formula, symmetry, theory, ΔEf [eV per atom]
tin silicide (Sn7Si), Cm, DFT-r2SCAN, 0.1
yttrium lutetium oxide (YLuO3), P3m1, SevenNet-l3i5+D3(BJ) (machine-learned potential), -3.6
cadmium chromium vanadium oxide (CdCrV3O10), C2/m, PBE+U, -2.2
Mg2ZnSe2Te, Immm, PET-OMat-S (machine-learned potential), -0.8